Calculated properties

When a Si vacancy near the interface of SiO2 on Si(110) (1.0 Å into the Si from interface 1, at a site bonded to 1 O + 3 Si) is calculated with HISS (remark: one site in one model; shallow levels aren't counted; includes a wider rearrangement of the stack), the stable charge with the Fermi level at the VBM of Si is 1 e and the stable charge with the Fermi level at the CBM of Si is -1 e.
When a Si dangling bond (two Si and one O back bonds) near the interface of La-doped HfO2/SiO2/Si(001) (depth 0.5 Å in the Si, upper (001) face against SiO2, interface 1) is calculated with HISS (remark: one site in one model; shallow levels aren't counted), the stable charge with the Fermi level at the VBM of Si is 1 e and the stable charge with the Fermi level at the CBM of Si is 0.00 e.
We ran r2SCAN on the H interstitial near the interfaces of a Hf0.5Zr0.5O2/SiO2/Si(001) gate stack (1.4 Å into the amorphous Hf0.5Zr0.5O2 from interface 3, the second interface of SiO2 with Hf0.5Zr0.5O2, bonded to 1 O at charge +1, bonded to 1 Hf + 1 Zr at charge -1) (remark: one site in one model; shallow levels aren't counted) and found that its stable charge with the Fermi level at the VBM of Si is 1 e and its stable charge with the Fermi level at the CBM of Si is -1 e.
We ran TASK on a Si dangling bond (backed by three Si, a model of the Pb1 centre) with B in place of the Si near the interface of Si4O5N2 on Si(001) (1.1 Å into the Si from interface 2) (remark: one site in one model; shallow levels aren't counted) and found that its stable charge with the Fermi level at the VBM of Si is 0.00 e and its stable charge with the Fermi level at the CBM of Si is -1 e.
When an N vacancy with added F near the interface of Si3N4 on Si(001) (0.1 Å into the Si from interface 1) is calculated with HISS (remark: one site in one model; shallow levels aren't counted), the stable charge with the Fermi level at the VBM of Si is 2 e and the stable charge with the Fermi level at the CBM of Si is 0.00 e.
When a Si vacancy near the interface of HfO2 on Si(001) (1.7 Å into the Si from interface 1, the upper (001) face of Si against HfO2, at a site bonded to 4 Si) is calculated with TASK (remark: one site in one model; shallow levels aren't counted; includes a wider rearrangement of the stack; the carrier is trapped on other atoms nearby), the stable charge with the Fermi level at the VBM of Si is 1 e and the stable charge with the Fermi level at the CBM of Si is -2 e.